Computed values

r2SCAN+D3(BJ)-ATM run on (100)-oriented ScHfAg surface in No. 62, 9.5-Å-thick slab finished: DOS near E_F (about ±0.2 eV) = 1.069 states/eV per atom
HSE06 run on Sn5Ge4Si in Cm, neutral Sn vacancy (site 2 of 5), 30-atom cell finished: DOS near E_F (about ±0.4 eV) = 0.176 states/eV per atom
BLYP run on MgCdB4 in No. 47 finished: DOS near E_F (about ±0.4 eV) = 0.205 states/eV per atom
HISS run on IrPt4Pd3 in No. 12, gold-on-palladium substitution (next to 4 Pd and 8 Pt), 1-in-12 replacement finished: DOS near E_F (about ±0.4 eV) = 0.912 states/eV per atom